Simulation summary

Q: What does HSE06 give for the (10-10) surface of Hf6In2N in P-3m1 (10.8 Å film)?
A: The electronic density of states near the Fermi level (within about 0.2 eV) is 0.676 states/eV per atom.

Q: What does HSE06 give for a (110) film of Br6 Cs2 Tc1 (≈11-Å-thick layer with the outermost Br substituted by I, indices in the ordered crystal's lattice basis) (remark: doubtful: the run may have ended in a false, metastable or unconverged electronic or spin state)?
A: The calculated energy gap is 0.00 eV.

Q: What does LDA give for O_N (3-fold site) in a sheet of N3 W2 (on 1 of 21 sublattice sites)?
A: The electronic density of states near the Fermi level (within about 0.4 eV) is 0.362 states/eV per atom.

Q: What does LDA give for a (100)-oriented surface of Al1 Hf4 P1 in I422 (thickness t = 13.1 Å)?
A: The electronic density of states near the Fermi level (within about 0.2 eV) is 0.599 states/eV per atom.

Q: What does PBEsol give for Re2 Ta2 W3 in Cm?
A: The electronic density of states near the Fermi level (within about 0.4 eV) is 0.520 states/eV per atom and the mixing energy relative to Ta₂W₅ and Ta₂Re₅ in the C2/m structure is -44.84 meV per atom.

Q: What does HSE06 give for neutral V_P (site 2 of 2) in ordered Sr₂PCl₀.₅Br₀.₅ in P2/m (relative to the pure elements, supercell of 32 atoms) (remark: doubtful: it includes the strain energy of another functional's geometry)?
A: The ΔE_f is 4.19 eV.

Task: estimate the HISS result for TaMoO4 in Cmmm.
Answer: electronic density of states near the Fermi level (within about 0.2 eV) 0.286 states/eV per atom

Task: estimate the HSE06 result for a (10-11)-oriented surface of Ba3 In4 Sr2 in P-3m1 (thickness t = 18.4 Å).
Answer: work function φ 2.30 eV

Task: estimate the PBEsol result for B1 Ga2 In1 P4 in Amm2.
Answer: Hill shear modulus 50.18 GPa, Young's modulus (Voigt–Reuss–Hill average) 125.9 GPa, Poisson's ratio (Voigt–Reuss–Hill average) 0.255, H_V (empirical estimate) 7.578 GPa, v_L (polycrystal) 6.001 km/s and aggregate shear-wave velocity V_S 3.443 km/s

Q: What does r2SCAN give for the (010) surface of Ni5Ge in Cmmm (10.4 Å film)?
A: The electronic density of states near the Fermi level (within about 0.2 eV) is 0.899 states/eV per atom, the spin polarization near the Fermi level is -58.42 % and the largest on-site spin moment is 0.418 μ_B.

Task: estimate the r2SCAN result for F6 K1 Re1 in Fm-3m.
Answer: calculated energy gap 0.00 eV

Q: What does MS0 give for neutral Oᵢ in Ge2 P1 V6 in P31m (relative to the pure elements, supercell of 27 atoms) (remark: doubtful: it includes the strain energy of another functional's geometry)?
A: The ΔE_f is -2.21 eV.

Task: estimate the r2SCAN result for As substituting for Si in MnCo2Si in P4/mmm (1 in 8).
Answer: electronic density of states near the Fermi level (within about 0.4 eV) 0.310 states/eV per atom, spin polarization near the Fermi level 86.91 %, total magnetic moment per cell 41 μ_B and largest on-site spin moment 3.217 μ_B

Q: What does SOGGA give for a (101)-oriented surface of Mo1 Ru3 V2 in P4/mmm (thickness t = 11.1 Å)?
A: The electronic density of states near the Fermi level (within about 0.2 eV) is 0.791 states/eV per atom, the spin polarization near the Fermi level is 13.55 % and the largest on-site spin moment is 1.304 μ_B.

Q: What does r2SCAN+rVV10 give for neutral Se_Pb in Br1 H1 Pb1 Se1 in C2/m (relative to the pure elements, supercell of 24 atoms)?
A: The ΔE_f is 1.87 eV.

Q: What does EAM (force field) give for the (110) surface of PtAu3 in Pmmm (11.6 Å film)?
A: The surface energy per unit area is 0.59 J/m^2.

Task: estimate the PBEsol result for a (101)-oriented surface of ordered Ba₁.₅Ca₀.₅Mg in P4/mmm (thickness t = 8.2 Å).
Answer: work function φ 2.63 eV

Q: What does PBEsol+DMFT give for As1 Cu1 Nb6 P1 in P-6?
A: The calculated energy gap is 0.00 eV.

Q: What does LDA give for a sheet of Ni1 Pd1 Ta1 Te3 in P2₁/m (thickness of 2 layers)?
A: The electronic density of states near the Fermi level (within about 0.2 eV) is 0.401 states/eV per atom.

Q: What does rev-vdW-DF2 give for Ga1 In2 S4 in P2₁/m?
A: The density is 4.767 g cm⁻³, the average nearest-neighbor distance is 2.522 Å, the lattice parameter a is 6.555 Å, the cell length b is 3.755 Å, the cell length c is 12.32 Å and the conventional unit-cell parameter β is 100.7 degrees.

Task: estimate the TASK result for a sheet of Se6 Sn2 Te1 in C2/m (1L).
Answer: conduction band minimum below the vacuum level 4.71 eV

Q: What does PBEsol give for BiSb3W2O12 in Cm?
A: The enthalpy of formation is -1.72 eV per atom.

Task: estimate the r2SCAN result for a (110)-oriented surface of Al2 Au7 Mg1 in I4/mmm (thickness t = 8.5 Å).
Answer: work function φ 4.61 eV

Task: estimate the PBEsol result for Gd substituting for La in La2PdO2 in I4/mmm (1 in 10).
Answer: total magnetic moment per cell 7 μ_B and largest on-site spin moment 6.843 μ_B